First-principles data

BaGe2S5 [Fd-3m]; r2SCAN+SOC; valence-band spin splitting 0.00 meV; valence-band spin-splitting constant 0.00 eV Å; conduction-band spin splitting Δc 0.00 meV; conduction-band spin-splitting constant α 0.00 eV Å
GdNiP [P63/mmc]; r2SCAN; ħω_p 3.37 eV; root-mean-square Fermi velocity 4.56 ×10⁵ m/s; product of resistivity and mean free path 20.8 ×10⁻¹⁶ Ω m²; ħω_p,min 2.16 eV; ωp,max 3.83 eV; product of bulk resistivity and mean free path (ρ0λ) along the optimal axis 16.8 ×10⁻¹⁶ Ω m²
FrMg4Bi2Sb [P4/mmm]; r2SCAN+rVV10; conduction-band effective mass parallel to the ab plane 0.28 m0; effective mass of electrons along the crystallographic c axis 0.58 m0
RaBi2O6 [P-31m]; r2SCAN shifted to the HSE06 gap; calculated absorption onset relative to the band gap 0.55 eV; optical absorption edge at 10 μm⁻¹ (direct transitions only) 3.48 eV; coefficient of direct absorption for 589 nm light 0.00 per μm; limiting efficiency of a 0.5-micrometre-thick solar cell based on the direct absorption spectrum 3.4 %
TiPN3 [C2/c]; r2SCAN; electron density-of-states effective mass 3.6 m0; effective density of states in the conduction band at 300 K 1.7e+20 per cm³; energy separation to the next conduction band 0.00 eV; mh 1.1 m0; density of states effective mass of holes 1.8 m0; effective density of states in the valence band at 300 K 5.9e+19 per cm³
Mg14NiMnO16 [P4/mmm]; r2SCAN+U; volume 9 Å³/atom
Sc3TiNb3N8 [R-3m]; HSE06; calculated electronic band gap 0.0 eV
Rh3Pt2Cu [C2/m]; r2SCAN; ρλ along the worst axis 10.0 ×10⁻¹⁶ Ω m²; transport spin polarization 6 %